First-principles data

## hexagonal SrLa(11-20) slab [P-6m2, #187], 7.7 Å thin film
PBEsol results
mean distance to the nearest neighbour: 3.552 Å
distance between the film's outermost nuclei: 6.365 Å
shortest distance between two atoms: 3.271 Å

## rhombohedral B2NP(11-20) slab [R3m, #160], 8.7 Å thin film
PET-OMAD-S (machine-learned potential) results
surface energy: 0.72 J/m2

## trigonal ordered ZnS0.5Se0.5(11-20) slab [P3m1, #156], 3.9 Å thin film
r2SCAN results
remark: doubtful: it includes the strain energy of another functional's geometry
surface energy: 0.34 J/m2

## orthorhombic NiNb2S5 [Cmcm, #63], nanosheet, thickness 1 layer
PBE+D3(BJ) results
work function: 5.57 eV